Computed values

* CuGaTe<sub>2</sub> [No. 160]: r2SCAN+rVV10 N(E<sub>F</sub>) with SOC 0.15 per eV per atom
* C<sub>2</sub>HfZr [No. 123]: DFT-r2SCAN N(E<sub>F</sub>) with SOC 0.13 per eV per atom, spin-orbit-corrected cohesive energy E<sub>coh</sub> 7.75 eV atom⁻¹
* CdInSbSe [No. 160]: r2SCAN+rVV10 N(E<sub>F</sub>) with SOC 0.002 per eV per atom
* Cr3Pt [Pm-3n]: DFT-r2SCAN N(E<sub>F</sub>) with SOC 0.62 per eV per atom, spin-orbit-corrected cohesive energy E<sub>coh</sub> 4.05 eV atom⁻¹